DFT results

| compound | case | functional | remark | thermodynamic threshold (T = 0 K) [eV] |
|---|---|---|---|---|
| dissociative ionization of gas-phase AsI₂ by electron impact to give AsI⁺ + I + 2e⁻ | - | ωB97M-V//ωB97X-D3(BJ) | not checked against measurements | 10.30 |
| the gas-phase dissociative ionization e⁻ + Zn(OH)(hfac) → Zn(OH)⁺ + hfac + 2 e⁻ | hfac: hexafluoroacetylacetonato | PBE0-D3(BJ)//ωB97X-D3(BJ) | not checked against measurements | 12.91 |
| dissociative electron capture by Sr(O₂CH)₂ in the gas phase giving Sr(O₂CH) + O₂CH⁻ | - | B2GP-PLYP-D3(BJ)//ωB97X-D3(BJ) | not checked against measurements | 2.16 |
| electron-impact ion-pair formation from gas-phase AlCl(OSiH₃) yielding AlCl⁺ and SiH₃O⁻ | - | B2GP-PLYP-D3(BJ)//ωB97X-D3(BJ) | not checked against measurements | 9.73 |
| reaction Mg(CF₃)Cl(g) + e⁻ → Mg(CF₃)⁻(g) + Cl(g) | - | PBE0-D3(BJ)//ωB97X-D3(BJ) | not checked against measurements | 3.12 |
| gas-phase dissociative electron attachment e⁻ + Ni(OH)(acac) → Ni(acac)⁻ + OH | acac: acetylacetonato | ωB97M-V//ωB97X-D3(BJ) | not checked against measurements | 3.31 |
| gas-phase dissociative electron attachment e⁻ + SiH(OEt) → Si(OEt) + H⁻ | - | r2SCAN-D4//ωB97X-D3(BJ) | not checked against measurements | 2.35 |
| the gas-phase dissociative ionization e⁻ + GaMe(OSiH3) → Ga(OSiH3) + CH3⁺ + 2 e⁻ | - | CCSD(T)//ωB97X-D3(BJ) | not checked against measurements | 10.56 |
| gas-phase dissociative ionization e⁻ + SnMeF → SnMe + F⁺ + 2 e⁻ | - | r2SCAN-D4//ωB97X-D3(BJ) | not checked against measurements | 22.63 |
| the gas-phase dissociative ionization e⁻ + ScCl2(SH) → ScCl2⁺ + SH + 2 e⁻ | - | r2SCAN-D4//ωB97X-D3(BJ) | not checked against measurements | 10.96 |
| gas-phase dissociative ionization e⁻ + SiEt3 → SiEt2⁺ + C2H5 + 2 e⁻ | - | B2GP-PLYP-D3(BJ)//ωB97X-D3(BJ) | not checked against measurements | 9.98 |
| gas-phase dissociative ionization e⁻ + Ta(NtBu)(OH)3 → Ta(NtBu)(OH)2⁺ + OH + 2 e⁻ | - | B2GP-PLYP-D3(BJ)//ωB97X-D3(BJ) | not checked against measurements | 12.24 |
| PO⁻ formation through loss of neutral OH in DEA to gaseous PO(OH) | - | ωB97M-V//ωB97X-D3(BJ) | not checked against measurements | 3.75 |
| dissociative ionization of gaseous Sn(SH)₃ by electron impact to give Sn(SH)₂ + SH⁺ + 2 e⁻ | - | B2GP-PLYP-D3(BJ)//ωB97X-D3(BJ) | not checked against measurements | 11.48 |
| gas-phase dissociative electron attachment e⁻ + W(CO)5(CNMe) → W(CO)5 + CNMe⁻ (as loosely held pieces) | CNMe: methyl isocyanide | PBE0-D3(BJ)//ωB97X-D3(BJ) | not checked against measurements | 2.59 |
| gas-phase dissociative electron attachment e⁻ + GeCl2(NEtMe) → GeCl(NEtMe)⁻ + Cl | - | r2SCAN-D4//ωB97X-D3(BJ) | not checked against measurements | 1.60 |
| gas-phase dissociative ionization e⁻ + Fe(chd)(CO)2 → Fe(CO)2 + chd⁺ + 2 e⁻ | chd: 1,3-cyclohexadiene | B2GP-PLYP-D3(BJ)//ωB97X-D3(BJ) | not checked against measurements; a ground state's spin is unsure; spin-contaminated | 10.50 |
| the gas-phase dissociative electron attachment e⁻ + MoMe2 → MoMe⁻ + CH3 | - | B2GP-PLYP-D3(BJ)//ωB97X-D3(BJ) | not checked against measurements; spin-contaminated | 1.87 |
| gas-phase ion-pair dissociation e⁻ + ZnCl(OAc) → Zn(OAc)⁺ + Cl⁻ + e⁻ | - | B2GP-PLYP-D3(BJ)//ωB97X-D3(BJ) | not checked against measurements | 8.83 |
| gas-phase ion-pair formation e⁻ + Mo(EtCp)(CO)2(NO) → Mo(EtCp)(CO)(NO)⁻ + CO⁺ + e⁻ | - | B2GP-PLYP-D3(BJ)//ωB97X-D3(BJ) | not checked against measurements; spin-contaminated | 15.36 |
| gas-phase ion-pair formation e⁻ + SnCl2(OtBu) → SnCl(OtBu)⁺ + Cl⁻ + e⁻ | - | B2GP-PLYP-D3(BJ)//ωB97X-D3(BJ) | not checked against measurements | 7.29 |
| electron-impact cracking of SiF(OH) gas to SiF⁺ + OH + 2e⁻ | - | CCSD(T)//ωB97X-D3(BJ) | not checked against measurements | 12.87 |
| the gas-phase ion-pair formation e⁻ + ZrCp(NH2)2 → Zr(NH2)2⁺ + Cp⁻ + e⁻ | - | B2GP-PLYP-D3(BJ)//ωB97X-D3(BJ) | not checked against measurements | 8.87 |
| gas-phase ion-pair formation e⁻ + TeH(OSiMe3) → TeH⁻ + OSiMe3⁺ (rearranged) + e⁻ | - | PBE0-D3(BJ)//ωB97X-D3(BJ) | not checked against measurements | 6.58 |